Calculated properties

BaZn2AsSb (P4/nmm), (100) surface, 9.7 Å film; LDA (remark: doubtful); DOS within ~0.2 eV of E_F: 0.380 states/eV per atom